{"formula": "ThI2Br2", "sg": "C2/m, monoclinic", "xc": "r²SCAN+rVV10 shifted to the HSE06 gap", "direct absorption onset at α = 1 μm⁻¹ [eV]": 3.96, "calculated blueshift of the absorption onset from the bandgap [eV]": 0.30, "direct absorption onset at α = 10 μm⁻¹ [eV]": 4.13, "α at 589 nm (direct transitions only) [per μm]": 0.00, "photovoltaic efficiency limit of a 0.5 μm film from direct optical transitions [%]": 0.1}
{"formula": "MgHgSn2P4", "sg": "I-4", "xc": "r²SCAN+rVV10", "magnesium electric field gradient (V_zz) [×10²¹ V/m²]": 0.42, "quadrupole asymmetry parameter for magnesium": 0.00, "Mg NQCC (absolute value) [MHz]": 2.00, "highest Mg NQR frequency [MHz]": 0.600, "phosphorus electric field gradient (V_zz) [×10²¹ V/m²]": -7.26, "quadrupole asymmetry parameter for phosphorus": 0.56}
{"formula": "C10H12N2", "sg": "P21/c, monoclinic", "xc": "r²SCAN+rVV10", "average Bader volume of C [Å³]": 10.4, "average Bader volume of H [Å³]": 5.8, "average Bader volume of N [Å³]": 13.4}
{"formula": "Sc3NS2", "sg": "P-3m1, trigonal", "xc": "r²SCAN", "interband ε_2 at 0.5 eV": 60, "interband ε_2 at 0.75 eV": 28, "interband ε_2 at 1 eV": 8.4, "interband ε_2 at 1.25 eV": 4.0, "interband ε_2 at 1.5 eV": 2.4, "interband ε_2 at 2 eV": 1.8}
{"formula": "EuAlTeO6", "sg": "P312, trigonal", "xc": "r²SCAN shifted to the HSE06 gap", "n_∞": 1.84, "high-frequency dielectric constant": 3.40, "n at 589 nm": 1.89, "long-wavelength birefringence": 0.025, "birefringence at a wavelength of 589 nm": 0.041, "ν_d": 21}
{"formula": "Y3PtAl5", "sg": "P-62m, hexagonal", "xc": "r²SCAN", "yttrium electric field gradient (V_zz) [×10²¹ V/m²]": -4.28, "quadrupole asymmetry parameter for yttrium": 0.72}
{"formula": "CsPuBS4", "sg": "P-1", "xc": "r²SCAN", "net magnetization [μB/atom]": 0.0}
{"formula": "zirconium monotelluride (ZrTe)", "sg": "P-6m2, hexagonal", "xc": "r²SCAN", "average Bader volume of Zr [Å³]": 17.9, "average Bader volume of Te [Å³]": 30.7}
{"formula": "Li2CdSn", "sg": "Fm-3m, cubic", "xc": "r²SCAN", "elastic stiffness constant C11 [GPa]": 44.0, "elastic stiffness constant C12 [GPa]": 38.0, "elastic stiffness constant C44 [GPa]": 43.5}
{"formula": "H2SeBr6", "sg": "C2/c, monoclinic", "xc": "r²SCAN+rVV10", "effective hole mass parallel to a [m_e]": 1.2, "effective mass of holes along c* [m_e]": 3.4, "hole eff. mass (b direction) [m_e]": 20}
{"formula": "Hf3NiPd3As4", "sg": "Pm", "xc": "r²SCAN", "B_0 [GPa]": 139}
{"formula": "V12Al3Sb", "sg": "Pmmm, orthorhombic", "case": "antimony-121 Mössbauer spectra", "xc": "r²SCAN", "antimony isomer shift referenced to InSb [mm/s]": 3.27, "signed quadrupole coupling constant (QCC) of Sb [mm/s]": -0.90, "antimony electric field gradient (V_zz) [×10²¹ V/m²]": 2.05, "quadrupole asymmetry parameter for antimony": 0.71}
{"formula": "Na6H5F", "sg": "C2/m, monoclinic", "xc": "r²SCAN", "elastic stiffness constant C46 [GPa]": -1.6}
{"formula": "BaAg4In", "sg": "F-43m, cubic", "xc": "r²SCAN", "Ba 5p PDOS per atom integrated over occupied states": 6.0, "centroid of the occupied Ba 5p PDOS (E_F = 0) [eV]": -13.63, "Ag 4d PDOS per atom integrated over occupied states": 9.9, "centroid of the occupied Ag 4d PDOS (E_F = 0) [eV]": -4.74, "In 5s PDOS per atom integrated over occupied states": 1.6, "centroid of the occupied In 5s PDOS (E_F = 0) [eV]": -5.04}
{"formula": "Sr3LaY3Te8", "sg": "R-3m", "xc": "r²SCAN+rVV10", "interband ε_2 at 3 eV": 5.1, "interband ε_2 at 5 eV": 9.6}
{"formula": "rubidium tetrafluoroferrate(III) (RbFeF4)", "sg": "P4/mmm, tetragonal", "xc": "r²SCAN+U shifted to the HSE06 gap", "direct absorption onset at α = 1 μm⁻¹ [eV]": 5.13, "calculated blueshift of the absorption onset from the bandgap [eV]": 0.22, "direct absorption onset at α = 10 μm⁻¹ [eV]": 5.87, "α at 589 nm (direct transitions only) [per μm]": 0.00, "photovoltaic efficiency limit of a 0.5 μm film from direct optical transitions [%]": 0.0}